First-principles data

Compound, Space group, System, Functional, Result
C18H15Cl2NO3, P-1, -, r2SCAN+rVV10, field gradient Vzz (N) -8.11 ×10²¹ V/m²; field gradient's asymmetry (N) 0.03; quadrupole coupling size (N) 4.01 MHz; highest NQR line (N) 3.04 MHz
LiNpSeS, R3m, Np-237 Mossbauer data, r2SCAN meta-GGA, isomer shift against NpAl2 (Np) 23 mm/s
SrHgPaCl6, P-31c, -, r2SCAN+rVV10, distance to the next valence band of its spin 0.00 eV; distance to the valence top of the other spin 0.81 eV
C8H5F, P21, -, r2SCAN+rVV10 shifted to the HSE06 gap, onset of direct absorption at 1 per μm 4.60 eV; calculated onset above band gap 0.18 eV; onset of direct absorption at 10 per μm 4.60 eV; direct absorption at 589 nm 0.00 per μm; efficiency of an ideal solar cell 0.5 μm thick by direct absorption 0.0 %
CeAu2Ge2, C2/m, -, r2SCAN meta-GGA, mean Bader charge (Ce) 1.60 e; mean Bader charge (Au) -0.71 e; mean Bader charge (Ge) -0.09 e
Hf2Cu2Ga, P4/mbm, -, r2SCAN meta-GGA, absorption of a small sphere in water (400 to 700 nm) 17 μm²/μm³; absorption of a small sphere in water (700 to 1350 nm) 5.0 μm²/μm³
Cr(Se2O5)(HSeO3), Pnma, -, HSE06 hybrid DFT, calculated band gap 4.64 eV
CeIr3B2, P6/mmm, -, r2SCAN meta-GGA, permittivity at 633 nm (ε1) 7.8; permittivity at 633 nm (ε2) 28
C14H14O7Zn, P21, -, r2SCAN+rVV10 shifted to the HSE06 gap, onset of direct absorption at 1 per μm 3.59 eV; calculated onset above band gap 0.00 eV; onset of direct absorption at 10 per μm 3.98 eV; direct absorption at 589 nm 0.00 per μm; efficiency of an ideal solar cell 0.5 μm thick by direct absorption 0.9 %
Sr2NiPd3As4, P-4m2, -, r2SCAN meta-GGA, "electrons per atom (filled shells, As 4p) 3.9; band centre from the Fermi level (filled shells, As 4p) -3.61 eV"
Tm3Rh3Ga8, Immm, -, r2SCAN meta-GGA, resistivity times mean free path along worst axis 29.5 ×10⁻¹⁶ Ω m²
C13H15NO, P-1, -, HSE06 hybrid DFT, calculated band gap 4.52 eV